{"compound": "V2B2O5", "space_group": "Pna21", "method": "r2SCAN+U", "bulk modulus [GPa]": 171}
{"compound": "Bi2InTe3", "space_group": "P-3m1", "method": "r2SCAN+rVV10", "volume [Å³ per atom]": 35}
{"compound": "Au2ZrTiO5", "space_group": "P-1", "method": "r2SCAN+U", "density [g/cm³]": 7.74, "energy above competing phases [meV/atom]": 128}
{"compound": "Sc6Ni8Pt8Si7", "space_group": "Fm-3m", "method": "r²SCAN", "density [g/cm³]": 10.15, "cohesive energy [eV/atom]": 5.71, "states at Fermi level [per eV per atom]": 0.568}
{"compound": "Ag2In2Te3S", "space_group": "C2", "method": "r2SCAN+rVV10", "volume [Å³ per atom]": 31}
{"compound": "Al3CrO6", "space_group": "R-3", "method": "derived from the RPA on the spins' coupling (on r2SCAN+U's orbitals)", "lead of the best antiparallel order over parallel spins by the RPA [meV per magnetic atom]": 89}
{"compound": "ZrTcO4", "space_group": "P2/c", "method": "r²SCAN", "shear modulus [GPa]": 75, "Young's modulus [GPa]": 201}
{"compound": "Sc4ZrN2", "space_group": "R3m", "method": "r²SCAN", "remark": "the magnetic order is undecided", "largest atomic moment [μB]": 0.39, "magnetisation [T]": 0.03, "size of the spin polarisation at Fermi level [%]": 6, "lead of parallel spins over the best other order [meV per magnetic atom]": -1.1}
{"compound": "Cs5KCd2O4(NO3)2", "space_group": "P-1", "method": "HSE", "calculated band gap [eV]": 2.4}
{"compound": "Cs3Ba2SrBi3", "space_group": "Amm2", "system": "(010)-oriented surface", "method": "r2SCAN+rVV10", "surface energy [J/m²]": 0.5}
{"compound": "In2HfGeTe6", "space_group": "P3", "method": "r²SCAN", "magnetic moment [μB per atom]": 0.0}
{"compound": "B2As", "space_group": "C2/m", "method": "HSE06+D3", "strongest Raman line above 50 cm⁻¹ in HSE06 [cm⁻¹]": 233, "scattering efficiency of the strongest Raman line above 50 cm⁻¹ in HSE06 [10⁻⁹ per cm and steradian]": 15435.8, "scattering efficiency of all the Raman lines above 50 cm⁻¹, longitudinal ones aside, in HSE06 [10⁻⁹ per cm and steradian]": 26917.7, "share of the strongest Raman line in the spectrum's area, in HSE06 [%]": 57, "highest vibration at Γ, without the longitudinal shift, in HSE06 [cm⁻¹]": 1147}